Within RPBE-D3//r2SCAN+rVV10, WF6 adsorbed on β-Si3N4(0001) with 6.0 OH and 6.0 NH per nm² (coverage 0.67 per nm², intact) (remark: not checked against measurements; the surface is metastable, as it has a lower form; a bond of the surface opens) is found to have an adsorption energy (negative if bound) of -0.15 eV.
Within HSE06-D3//r2SCAN+rVV10, HCl on bare hex-La₂O₃(0001) (adsorbed as the whole molecule, 0.83 per square nanometre) (remark: not checked against measurements; at best metastable, as a reacted form is lower in r2SCAN+rVV10) is found to have an adsorption energy (negative if bound) of -0.31 eV.
Within ωB97M-V//r2SCAN+rVV10, NH₃ on chlorinated monoclinic HfO₂(1̄11) with 2.3 terminal and 6.9 bridging Cl per nm² (adsorbed as the whole molecule, 0.76 per square nanometre) (remark: not checked against measurements) is found to have an adsorption energy (negative if bound) of -0.68 eV.
Within optB88-vdW//rev-vdW-DF2, Ru(CO)₄ on Ru(0001) (remark: the same calculation in rev-vdW-DF2 missed its lab check; some starts fell apart, so it may be short-lived) is found to have an adsorption energy (negative if bound) of -3.91 eV and a formation energy (against Ru(s), CH4(g), H2O(g) and H2(g)) of 4.67 eV.
H₂/C54-TiSi₂(111) (Si-terminated, Si precoverage 8.8 nm⁻²) (A = 1.36 nm²) was studied in rev-vdW-DF2 (remark: this method missed its lab check on clean surfaces), where its adsorption energy (negative if bound) equals -0.06 eV and its change in adsorption energy from the clean surface (positive if weaker) equals -0.01 eV.
acetic acid adsorbed on hydroxylated wurtzite ZnO(10-10), with 3.0 terminal OH, 3.0 bridging OH and 3.0 H2O per nm² (adsorbed as the whole molecule, 0.75 per square nanometre) was studied in RPBE-D3//r2SCAN+rVV10 (remark: not checked against measurements; at best metastable, as a reacted form is lower in r2SCAN+rVV10), where its adsorption energy (negative if bound) equals -0.70 eV.
Si2H6 adsorbed on Si-terminated tetragonal MoSi2(112) precovered with 4.0 N(CH3)2 per nm² (A = 1.24 nm²) was studied in r2SCAN+rVV10//rev-vdW-DF2 (remark: the same calculation in rev-vdW-DF2 missed its lab check on clean surfaces), where its adsorption energy (negative if bound) equals -0.35 eV and its change in adsorption energy from the clean surface (positive if weaker) equals 0.02 eV.
dicobalt hexacarbonyl tert-butylacetylene adsorbed on fluorinated monoclinic ZrO2(-111), with 18.0 F per nm² (coverage 0.75 per nm², intact) was studied in ωB97M-V//r2SCAN+rVV10 (remark: not checked against measurements; the surface is metastable, as it has a lower form), where its adsorption energy (negative if bound) equals -0.96 eV.